Within r²SCAN, Ga5As4Sb (R3m, No. 160) (remark: without LO-TO splitting) is found to have a highest zone-center phonon frequency of 271 cm-1.